compound	symmetry	method	thorium mass per unit volume (RPA) [g/cm^3]
ThGeSe	I4/mmm	derived from the RPA on the volume (on r2SCAN's orbitals)	5.39
NiTh$_{2}$Si$_{2}$	C2/m	derived from the RPA on the volume (on r2SCAN's orbitals)	7.23
ThRu2	Fd-3m	derived from the RPA on the volume (on r2SCAN's orbitals)	6.82